First-principles data

- initially bare monoclinic WO3(001), after replacing 2.8 O per nm² by 2 F each, 1.08 nm² cell: rev-vdW-DF2//r2SCAN+rVV10 vacuum level shift relative to the unmodified surface, referenced to the electrostatic potential deep in the slab 0.86 eV
- alpha-quartz GeO2 in P3121, Y on Ge's site next to a vacancy of O, charge 0, spin 1/2, about C1 symmetry, nucleus: O with 2 Ge at 1.79 to 1.82 Å and 1 Y at 2.62 Å, part of the defect, 1.82 Å from the atom with the most spin: DFT-HSE06 (remark: this charge is never the stable one) a_iso(¹⁷O) -57.2 MHz, anisotropic ¹⁷O hyperfine coupling constant b (A∥ = a + 2b) -21.1 MHz, electric quadrupole interaction constant eQV_zz/h of O-17 6.89 MHz, quadrupolar asymmetry parameter ηQ 0.61, site spin magnetisation (Voronoi-cell integration) 0.125 electrons, net s-electron spin within the atom's projector augmented-wave sphere 0.007 electrons
- a single Ag adatom on Rh(111) under 1.5% of biaxial tension: RPBE (remark: not checked against measurements) adatom migration barrier for hopping in the most favorable direction 0.072 eV
- Sb2Te3, recoiling Te atom, tetradymite structure, bonded to 6 Sb, 140-atom cell at 0 K, at r2SCAN+rVV10's lattice, kicked along [0.61 -1 0.39 -0.08], 37° from pointing at a bonded neighbour, on a line that passes 1.6 Å from the Te atom 4.0 Å ahead: r2SCAN molecular dynamics (remark: not checked against measurements; from the kinematics of one head-on collision with a free atom) threshold Xe ion energy for any lasting displacement damage 19.7 eV, knock-on threshold Eth (incident electron energy, any stable defect) 686 keV
- hydrogen transfer to the surface (NH2* → NH* + H*) on tetragonal WSi2(112) with Si termination and an initial Si adatom density of 14.5 nm⁻², 1.24 nm² surface supercell: r2SCAN+rVV10//rev-vdW-DF2 (remark: not checked against measurements; the surface itself rearranges; an adsorbed state may be short-lived; the search may have missed a lower arrangement of the layer) ΔrE for separately adsorbed species -0.56 eV
- diffusion of Zr along the Cu(111)–β-Si3N4(0001) coincidence boundary, lattices matched 9:1 by surface cells, in-plane rotation 0°, Si3N4 lattice strained to fit by -0.3% and -0.3%: DFT-PBEsol (remark: the same calculation in r2SCAN missed its lab check; an idealized interface) energy difference between substitutional Zr and the most stable state of Zr there 0.28 eV, relative stability of the Zr interstitial/interstitialcy (energy above the lowest-energy Zr state there) 0.51 eV
- amorphous oxide of In and Zn in the atomic ratio 5:1, O atom (bonded to 3 In at 2.06 to 2.18 Å), defect-free quenched configuration #3: DFT-r2SCAN (remark: such values missed their lab check; a learned potential made the glass) ¹⁷O quadrupole coupling C_Q (eQV_zz/h) 5.23 MHz, ηQ 0.41
- the third intermediate in the aqueous cleavage of the Si-O bond of Si(OSiH3)2(O⁻)-OSiH3 (a cluster model of SiO2 in an alkali) by water (helped by H3PO4), 3 further explicit waters, etchant at 1 mol/L, associative path; at this point: adduct: B3LYP-D4/C-PCM Si–O distance to the leaving group 1.971 angstrom